Computed values

According to rev-vdW-DF2, CH2CH(CH)O adsorbed on the Rh(100) surface has a closest C(ads)–Rh(surf) contact of 1.99 Å, a closest O(ads)–Rh(surf) contact of 2.04 Å, a maximum C-H bond length within the adsorbate of 1.11 Å, a longest C-C bond length in the adsorbate of 1.52 Å and a C-O bond length of the adsorbed species of 1.47 Å.